crystal & symmetry & system & functional & remark & result \\
\hline
Hg4Tl8TeSeO2 & C2/m & - & r2SCAN meta-GGA & doubtful: it relaxed to a cell whose proportions differ from the given one's by over 8% & energy of mixing ΔE_mix (reference states: Hg2Tl4SeO and Hg2Tl4TeO, both in space group P2/m) 4.937 meV per atom \\
Ga5AlPSb5 & P1 & neutral Al-on-Sb antisite (site 2 of 5), 24-atom cell & HSE06 hybrid DFT & - & computed energy gap between occupied and unoccupied states 0.000 eV \\
Rb2As3 & Fmmm & neutral As vacancy defect (v_As) (site 2 of 2), 30-atom simulation cell & HSE06 hybrid DFT & - & computed energy gap between occupied and unoccupied states 0.356 eV; net spin magnetisation per cell 1 Bohr magnetons; largest atomic spin magnetic moment 0.165 Bohr magnetons \\
La2Pt3InGe4 & P-4m2 & neutral La antisite on the Pt site (La_Pt) (4-fold site), supercell size: 30 atoms, reference: pure elements & PET-OMAD-S (machine-learned potential) & doubtful: the cell, or its vacuum, may be too small for this result & energy of formation 1.5 eV \\
12H-CdI2 & P-3m1 & freestanding sheet, 1 layer thick & vdW-DF-cx & doubtful: it includes the strain energy of another functional's geometry & ΔHf -0.8 eV atom⁻¹ \\
RuNi2Cu3 & Pm & - & r2SCAN meta-GGA & - & DOS near EF (about ±0.4 eV) 0.957 states/eV per atom \\
NbW4CN4 & P3m1 & As substituting for N (site 2 of 4), 1 in 16 & HSEsol & - & DOS near EF (about ±0.4 eV) 0.216 states/eV per atom \\
In2Al2BAs5 & R3m & - & r2SCAN meta-GGA & - & ΔHf -0.2 eV atom⁻¹ \\
KZnSb & P-6m2 & neutral K vacancy defect (v_K), supercell size: 24 atoms, reference: pure elements & GGA-PBEsol & doubtful & energy of formation 2.0 eV \\
Ba2Zn2PAsO & Cm & (010) surface, 4.0 Å film & GAM & - & E_vac − E_CBM 2.6 eV \\
Rh2Si & Pnma & (010) surface, 7.8 Å film & GGA-PBEsol & - & work function 4.9 eV \\
Fe4Pd4Ni5 & I4/m & - & PET-OMat-S (machine-learned potential) & - & bulk modulus B0 169 GPa \\
Ba2SrAlO & P4/mmm & - & r2SCAN meta-GGA & doubtful: the cell and its end members may not have kept one structure & energy of mixing ΔE_mix (reference states: Ba3AlO and Sr3AlO, both in space group Pm-3m) 8.509 meV per atom \\
NaGeBiTe3 & P3m1 & neutral Bi vacancy defect (v_Bi), supercell size: 24 atoms, reference: pure elements & PET-OMat-S (machine-learned potential) & - & energy of formation 2.3 eV \\
Cs2LiAlCl6 & Fm-3m & - & DFT-LDA & - & computed largest energy gap near the Fermi level 3.777 eV; computed energy gap between occupied and unoccupied states 3.777 eV \\
Pt4Au & I4/m & (110) slab, 13.3 Å thin film & HISS & - & DOS near EF (about ±0.2 eV) 0.581 states/eV per atom \\
Au4ZnGe & Fddd & (010) slab, 11.3 Å thin film & HSE06 hybrid DFT & - & DOS near EF (about ±0.2 eV) 0.317 states/eV per atom \\
Ba3Au4In2 & C2/m & - & r2SCAN meta-GGA & - & ΔHf -0.7 eV atom⁻¹ \\
Y4Al4O11 & Pm & neutral Al interstitial (Al_i), supercell size: 38 atoms, reference: pure elements & GGA-PBEsol & - & energy of formation 7.3 eV \\
Mn3N2 & R-3c & (0001) slab, 9.1 Å thin film & GGA-PBEsol & - & surface energy γ 1.6 J m-2 \\
InSbSTe2 & Pm & - & PET-MAD-S 1.6+D3(BJ) (machine-learned potential) & without LO-TO splitting & highest optical phonon frequency at Γ 260 1/cm \\
CaCu3PdZn2 & Fmm2 & - & N12 & - & DOS near EF (about ±0.4 eV) 0.344 states/eV per atom; energy of mixing ΔE_mix (reference states: CaCu4Zn2 and CaPd4Zn2, both in space group I4/mmm) -30.73 meV per atom \\
Ti4Co7Ge6 & Im-3m & Sb at the Ge position (Sb_Ge), 16.7% Sb doping & r²SCAN+SOC & - & DOS near EF (about ±0.4 eV) 0.858 states/eV per atom \\
In3AsSSe2 & Pmn2_1 & - & HSE06 hybrid DFT & - & electron effective mass m* 0.15 m_0 \\